PBE+D3(BJ) gives In3GaTe4 (P3m1) (on the lattice of In3GaSe4) a mean nearest-neighbor separation of 2.666 Å and an average distance from the Te site to its 3 nearest neighbors of 2.728 Å.

r2SCAN gives a sheet of GaS (+6% uniaxial strain in its plane, at right angles to a shortest lattice vector) an E_strained − E_unstrained of 25.17 meV per atom and a 2D uniaxial stress σ (positive in tension) of 4.814 N/m.

RPBE predicts that rock-salt GaP (Fm-3m) has an E_f of 0.00 eV atom⁻¹. Measurements on GaP (sphalerite, F-43m) find a formation enthalpy of -24.4 kcal/mol (298 K, dissociation pressure).

PBE gives NiCo3Sb3As5 (Pm) a mean atomic volume of 17.8 Å3/atom.